According to r2SCAN, HfTiTa₂B₄ (space group Pmm2) has a theoretical bandgap of 0.0 eV.
According to r2SCANh, CuMn₆(P₃O₁₀)(P₂O₇)₂ (space group P2₁/m) has a total magnetic moment per atom of 0.0 μB per atom.
According to r2SCAN, the (111) face of ThTaN₃ (space group Pnma) has a surface energy of 0.8 J m⁻².
At the HSEsol level, Cd₈Al₈Sb₇AsTe₈ (space group P1) shows a total magnetic moment per atom of 0.0 μB per atom.
At the HSE06 level, Pr3TmO6 (space group R-3) (remark: 4f levels left out) shows a theoretical minimum direct energy gap of 5.54 eV and a theoretical SOC-corrected band gap of 5.46 eV.
At the r2SCAN level, ordered Sn₀.₂₅Ge₀.₂₅Si₀.₅ (space group I4̄2d) shows a K0 of 73 GPa.
At the r2SCAN+rVV10 level, the (310) surface of MgCr2O4 (space group Fd-3m) shows an electron affinity (semilocal DFT) of 2.44 eV and an ionization potential (semilocal DFT) of 5.21 eV.
At the PBEsol level, Ti₅In₂O₂ (space group Imma) shows a total magnetic moment per atom of 0.0 μB per atom.
According to r2SCAN, quadruple perovskite Cu₃Mn₄ThO₁₂ has a theoretical density of 7.02 g cm⁻³, an E_hull (compound itself excluded from the hull) of 9 meV per atom, a cohesive energy per atom of 5.23 eV per atom and a density of states at the Fermi level of 0.21 per eV per atom.
According to r2SCAN+U, Sr₁₅Cu₈SnIr₈O₄₈ (space group P1) has a K0 of 125 GPa.
According to HSEsol, Mg7Cd24ZnTe32 (space group Fmm2) has a theoretical density of 5.42 g cm⁻³ and an E_hull (compound itself excluded from the hull) of 3 meV per atom.
In experiments on MoSi2 (I4/mmm), the density is 6.31 g/cm³ (C11_b). At the r2SCAN level, tetragonal molybdenum disilicide shows a theoretical density of 6.30 g cm⁻³, an E_hull (compound itself excluded from the hull) of -149 meV per atom, a cohesive energy per atom of 5.46 eV per atom and a density of states at the Fermi level of 0.07 per eV per atom.
At the r2SCAN level, ScRhGe (space group P6̄2m) shows a formation enthalpy of -1.1 eV per atom.
At the HSE06 level, Bi₃RuO₇ (space group C222₁) shows a theoretical minimum direct energy gap of 1.04 eV and a theoretical SOC-corrected band gap of 0.94 eV.
According to HSE06, as a correction to r2SCAN, the (001) face of Ta₂Sb₄O₁₁ (space group P1̄) has an ionization energy I from DFT-HSE06 of 5.36 eV and an EA (HSE06) of 1.49 eV.
According to r2SCAN, C at an interstitial site (Cᵢ) in ZnTi₆N₄ (space group Cmcm) has a binding energy of a single interstitial C atom of -1.24 eV, an excess volume of the cell with one added C atom over the pristine cell of 10.1 Å³ and a change in total magnetization of the cell upon insertion of one C atom of 0.00 Bohr magnetons.
At the r2SCAN level, the (13̄1) face of Hf₂ON₂ (space group P1) shows a surface energy of 1.5 J m⁻².
According to r2SCAN+rVV10, Cd2SiS4 (space group I-4) has a modulus of elasticity in shear of 21 GPa and a Young's modulus of elasticity of 53 GPa.
At the an optimally tuned hybrid (PBE-based) level, SrMg₂N₂ (space group P3̄m1) shows a tuned fraction of short-range exact exchange of 20.9 % and a spatial spread of the Wannier orbital on which the hybrid functional is tuned of 1.77 Å².
At the r2SCAN level, the (001) face of Hf₁₁N₁₂ (space group P1̄) (remark: on (001), O next to Hf, H to N) shows a final-state energy for H₂O dissociation onto adjacent sites (r2SCAN) of -1.27 eV.
At the r2SCAN level, Sc5Se4 (space group I4/m) shows a modulus of elasticity in shear of 26 GPa and a Young's modulus of elasticity of 68 GPa.
At the HSE06 level, Y₂BeO₄ (space group Pnma) shows a total magnetic moment per atom of 0.0 μB per atom.
According to r2SCAN, Yb₃PbO (space group Pm3̄m) has a theoretical density of 11.22 g cm⁻³, an E_hull (compound itself excluded from the hull) of -57 meV per atom, a cohesive energy per atom of 4.06 eV per atom and a density of states at the Fermi level of 0.29 per eV per atom.
According to r2SCAN, Tm₂TiO₅ (space group Cmcm) (remark: 4f levels left out) has a theoretical bandgap of 3.6 eV.